DFT results

crystal & system & method & remark & C_Q(¹⁷O) [MHz] \\
\hline
InGaZnO4 (amorphous, quench rate = 3 K/ps) & O atom (bonded to 1 In and 3 Zn; 2.70 Å from the defect) at interstitial H (charge -1; as H on metal; nearest metals Zn at 1.7 Å, Ga at 1.8 Å, Ga at 3.0 Å, Zn at 3.3 Å and Ga at 3.3 Å) & LAK on r2SCAN geometries & such values missed their lab check; a learned potential made the glass; usually not the lowest form at this charge; includes a lasting rearrangement of the glass & -0.99 \\